DFT results

Q: What does r2SCAN meta-GGA give for AmMg3P3 (americium magnesium phosphide) in P63/mmc?
A: The cell volume per atom is 22.6 Å³/atom.

Q: What does r2SCAN meta-GGA give for intermetallic Ag7Ga in Fm-3m?
A: The CIELAB lightness is 93, the a* coordinate in CIELAB color space is 0.00, the b* is 2 and the metric chroma C*_ab is 2.

Q: What does r²SCAN+rVV10 shifted to the HSE06 gap give for Rb2BeGeSe4 in Fddd?
A: The n_a(589 nm) is 2.29, the index of refraction for b-polarized light (589 nm) is 2.15 and the refractive index n_c at 589 nm is 2.12.

Q: What does r2SCAN meta-GGA give for FeRuRh2 in I4/mmm?
A: The number of electrons in occupied 3d states per Fe atom is 6.4, the occupied Fe 3d band centre relative to E_F is -3.53 eV, the number of electrons in occupied 4d states per Ru atom is 7.3, the occupied Ru 4d band centre relative to E_F is -2.83 eV, the number of electrons in occupied 4d states per Rh atom is 8.2 and the occupied Rh 4d band centre relative to E_F is -3.10 eV.

Q: What does r2SCAN meta-GGA give for intermetallic Ba2AgZn4Ga3 in P-4m2?
A: The DOS at E_F is 0.38 per eV per atom.

Q: What does r2SCAN meta-GGA give for Na3Er2BiS6 (sodium erbium bismuth sulfide) in C2/m (remark: 4f levels left out)?
A: The energy above hull (E_hull) is 0.0 meV/atom, the density is 4.90 g cm⁻³ and the DFT+SOC formation energy is -1.699 eV per atom.

Q: What does r²SCAN+rVV10 give for SmAm4Se5 (samarium americium selenide) in R-3m?
A: The K_0 is 61 GPa.

Q: What does r²SCAN+rVV10 give for CuGa3As2Te2 in P-4m2?
A: The stiffness matrix element C11 is 121 GPa, the stiffness matrix element C12 is 26.7 GPa, the stiffness matrix element C13 is 49.4 GPa, the stiffness matrix element C33 is 98.9 GPa, the stiffness matrix element C44 is 45.7 GPa and the stiffness matrix element C66 is 24.4 GPa.